Simulation summary

aqueous cleavage of the Ti-N bond of Ti(OH)3-NHTi(OH)3 (a cluster model of the oxidised surface of a nitride of Ti) by NH2OH (by its O), 3 further explicit waters, etchant at 1 mol/L, a path on which the metal first binds the new group / ωB97M-V/C-PCM//B3LYP-D4 (remark: this method missed its lab check; includes the metal's uptake of water; the metal may hold too few waters; forms with a further bridge, which can be much lower, were left out) / Gibbs free energy of association of the separated reactants into the reactant complex at 25 °C -33.7 kJ/mol / ΔG_TS1 referenced to the separate reactants (Ti–O bond making and H transfer, T = 25 °C) -21.7 kJ/mol / relative free energy of the pre-cleavage intermediate carrying a new non-aqua ligand on the metal (25 °C, sum of isolated reactants set to zero) -47.2 kJ/mol
reaction Ru(CH2CHCHCH2)(PhEt)* + O* → Ru(CH2CHCHCH2)* + cyclo[C(CH2CH3)(O)CHCHCHCHCH]* on Ru(0001) precovered with 5.0 O per nm², 1.59 nm² cell, PhEt: ethylbenzene / harmonic transition-state theory on RPBE//rev-vdW-DF2 (remark: a pose with a barely broken bond is lower; an adsorbed state may be short-lived; the barrier may be far too high, as the path may not begin at the reactant's lowest pose; the barrier may be too low, as DFT didn't follow the whole path; DFT didn't follow the whole path; may be too fast, as any rise to the separated fragments isn't counted) / log10(k_f/s⁻¹) at 200 °C, per site at unit coverages 2.7 / log10(k_f/s⁻¹) at 300 °C, per site at unit coverages 4.5 / log10(k_f/s⁻¹) at 400 °C, per site at unit coverages 5.8
bixbyite Y2O3, vanadium incorporated on the yttrium sublattice, on the Y site with 6 O neighbours at a mean 2.28 Å, net spin 1 μB at charge +3 and 0 μB at charge +2 / r²SCAN (remark: one charge would lose its carrier to a band; the host also self-traps holes; such energies were too low in their lab check) / vertical hole photoionization energy of the defect in charge state +3 0.79 eV
bare non-crystalline Al2O3, N atom (bonded to 2 H and C, and to Al of the surface) of intact adsorbed aniline, coverage 0.90 per nm² / r2SCAN+rVV10 (remark: one small patch, and a learned potential made the glass) / bond distance R(N–H) 1.02 Å / bond distance R(N–C) 1.45 Å / bond length between adsorbate N and surface Al 2.03 Å / Δz above the uppermost heavy atom of the adsorbate-free surface 1.6 Å
hexagonal NbB2 (P6/mmm, No. 191), hydrogen at an interstitial site (H_i), under 1 bar of H2, if no compound forms / r2SCAN+rVV10 on rescaled r2SCAN geometries (remark: not checked against measurements; the real crystal is probably full of vacancies, unlike this ideal one) / log10 of the equilibrium concentration of dissolved H in atoms per host atom at 100 °C -35.4 / log10 of the equilibrium concentration of dissolved H in atoms per host atom at 400 °C -21.2 / log10 of the equilibrium concentration of dissolved H in atoms per host atom at 800 °C -14.6
β-Si3N4 (0001) slab, Si-H coverage 6.0 nm⁻² and NH coverage 6.0 nm⁻², etch step (*N)2(*NH)SiH + HF(g) + HF(g) → (*N)2SiHF···*NH2 + HF(g) (HF adding across the Si-N back bond (to *NH), with a second HF as the proton's relay), 1.50 nm² cell / transition-state theory on RPBE//r2SCAN+rVV10 (remark: r2SCAN+rVV10 missed its lab check on barriers; the products lie above the transition state) / log₁₀ of the surface reaction rate constant k (s⁻¹) from the adsorbed state at 25 °C -2.3 / log₁₀ of the surface reaction rate constant k (s⁻¹) from the adsorbed state at 250 °C 3.7 / log₁₀ of the surface reaction rate constant k (s⁻¹) from the adsorbed state at 600 °C 6.9
a free-standing (100) film of 6 cation layers cut from polar orthorhombic (Pca21) ZrO2, polar axis c, 1×2 cell, bare, doped with 1 Be for Zr and 1 O vacancy per 51 Å² cell, dopants in the second cation layer / one-shot HSE06 on r2SCAN+rVV10 orbitals and geometries (remark: not checked against measurements; the k-mesh can miss a band edge) / IE (dopant-side face) 8.60 eV / ionisation energy of the far face 8.35 eV / E_EA at the dopant-side face 3.38 eV / E_EA at the face opposite the dopant side 3.12 eV / theoretical VBM–CBM gap (counting any surface states) 5.22 eV
single Sn adatom on suspended monolayer 1H (trigonal prismatic) MoS2 with one Mo site occupied by Re, where it lands / r2SCAN+rVV10 / Bader charge on the Sn atom 0.38 e / Hirshfeld spin moment of Sn 1.22 Bohr magnetons / total spin moment M_tot 1 Bohr magnetons / d_min(Sn–S) 2.51 Å
InP (F-43m), ordered alloy with Al on 1 of 8 In sites, neutral In7AlP8 cell of symmetry F-43m, in tension along [111], other stresses relaxed / r²SCAN / lateral strain normal to both the tensile axis and [1-10] at 15% elongation -2.0 % / lateral strain normal to both the tensile axis and [1-10] at 16.3% elongation -2.0 % / lateral strain normal to both the tensile axis and [1-10] at 17.5% elongation -2.0 % / lateral strain normal to both the tensile axis and [1-10] at 18.8% elongation -1.9 % / lateral strain normal to both the tensile axis and [1-10] at 20% elongation -1.8 %
surface step CHCHCHCHCH* + O* → CHCHCCHCH* + OH* on the (100) face of iridium / optB88-vdW//rev-vdW-DF2 (remark: the same calculation in rev-vdW-DF2 missed its lab check; a lower path, on which other bonds change too, may exist) / E_TS − E_IS, with the reactants adsorbed separately as the initial state 1.53 eV
amorphous InGaZnO4 surface with 6.9 OH groups per nm², band of the bend of OH bonded to two Zn (one mode per cell) at the reacting site before the step O-H* + AlMe3 → O-AlMe2* + CH4, 1.2 nm² cell / GGA-PBEsol (remark: not checked against measurements; one small patch, and a learned potential made the glass; rough, from few k-points) / in-plane IR intensity per cell (x + y) 150 km/mol
zircon-type HfSiO4, nitrogen incorporated on the oxygen sublattice paired with phosphorus incorporated on the silicon sublattice (N_O–P_Si), charge +1, Cs symmetry, local vibrational mode: the only one / r²SCAN (remark: its lab check passed, but had no case like this; may lie within the host's longitudinal optical band) / Δω_harm (¹⁴N → ¹⁵N at the defect N) -1.5 cm⁻¹
clean AlN(10-10) surface, O atom (in C6O5W; bonded to C, and to Al of the surface; O-C 1.21 Å, O-surface Al 1.94 Å) of reacted W(CO)6 (split into C6O5W (on Al and N) and O (on Al)), coverage 1.08 per nm² / HSE06 ΔSCF on r2SCAN+rVV10 geometries (remark: its lab check passed, but had no case like this; other products may be lower) / binding energy E_b of the oxygen 1s level with respect to the vacuum level of the surface without adsorbates (calibrated to one measured line) 537.86 eV
alpha-cristobalite SiO2 (101) surface carrying 4.9 × 10¹⁴ single silanols/cm², band of the rock of CH3 bonded to C (mixed with the twist of CH2 bonded to C and Mo; the higher in wavenumber of 2 such; one mode per cell) at the reacting site after the step O-MoCl4* + BEt3 → O-MoEtCl3* + BEt2Cl (earlier: MoCl5 binds at O-H and loses Cl as HCl), 1.6 nm² cell / r2SCAN+rVV10 (remark: not checked against measurements; the product may have lower forms) / absolute IR intensity A per cell (E-field perpendicular to the surface) 0.0 km/mol
clean Si-Co-Si trilayer-terminated CoSi2(111), Cl atom (bonded to Mo) of intact adsorbed MoCl5, coverage 0.91 per nm² / r2SCAN ΔSCF on r2SCAN+rVV10 geometries (remark: its lab check passed, but had no case like this; at best metastable, as a reacted form is lower; a charge-transfer final state, so the main line may lie higher) / Cl 2p3/2 binding energy (referenced to the Fermi level, calibrated to one measured line) 197.24 eV
antiferrodistortive SrTiO3, cobalt incorporated on the titanium sublattice (Co_Ti), net spin 4 μB at charge -1 and 3 μB at charge -2 / DD-r2SCAN (remark: depends on the cell's size; may include a distortion of the host itself; such values missed their lab check) / PL band width W(0 K) for electron capture by the -1 state 0.56 eV / free-to-bound emission linewidth at 0 K (hole capture in charge state -2) 0.51 eV